DFT results

compound & symmetry & method & result \\
\hline
Bi4 Pd5 & Pmm2 & DFT-r2SCAN & volume 21.6 Å³ per atom \\
Ag1 Li1 Mn1 Te2 & Fdd2 & r²SCANh & net moment 0.00 μB per atom \\
CsSrCl3 & P213 & DFT-r2SCAN & density 2.83 g/cm³; cohesive energy 3.86 eV/atom \\
Ge1 Mg1 Na2 O4 & Pc & DFT-HSE06 & theoretical least direct gap 5.26 eV \\